DFT results

According to PBEsol ΔSCF on r²SCAN+rVV10 geometries, a surface Sr atom (bonded to 8 O; 1.6 Å below the surface's top heavy atom; one of 8 alike) of hydroxylated tetragonal SrTiO3(001), SrO-ended, with 3.3 OH that bridge two Sr and 3.3 lattice OH per nm² (remark: its lab check passed, but had no case like this; the real surface's full reconstruction is left out; the surface is metastable, as it has a lower form; its calibration, in a metal, may not carry over) has a Sr 3d5/2 binding energy (referenced to the vacuum level, calibrated to one measured line) of 136.68 eV.